r2SCAN and HSE06 predicts that IrNd₂NaO₆ (P2₁/c, monoclinic) has an electronic contribution to the dielectric constant of 4.80, an ionic dielectric constant of 11.3, a refr. index of 2.19, an optical birefringence of 0.135, a reflectivity below the band gap of 0.139 and an α_e of 17.3 Å³ per formula unit.